First-principles data

## monoclinic HfO2 [P21/c], Si on Hf's site next to Si on Hf's site, charge -1, spin 1/2, about C1 symmetry, nucleus: O with 3 Hf at 2.11 to 2.21 Å, 2.59 Å from the atom with the most spin
PBEsol on HSE06 geometries results
remark: this charge is never the stable one
¹⁷O hyperfine coupling (Axx + Ayy + Azz)/3: -35.8 MHz
¹⁷O anisotropic hfi parameter (A∥ − a)/2: -6.38 MHz
oxygen-17 quadrupole coupling constant (QCC): 0.82 MHz
integrated spin magnetization in the atom's Voronoi volume: 0.061 electrons

## alpha-Al2O3 [R-3c], La dopant on an Al site next to a La dopant on an Al site, charge -1, spin 1/2, about C1 symmetry, nucleus: O with 3 Al at 1.79 to 1.98 Å and 1 La at 2.20 Å, 2.2 Å from the atom with the most spin
r²SCAN on HSE06 geometries results
remark: in a test radical the isotropic part was over 25% off the all-electron value
¹⁷O hyperfine coupling (Axx + Ayy + Azz)/3: -44.2 MHz
¹⁷O anisotropic hfi parameter (A∥ − a)/2: -5.65 MHz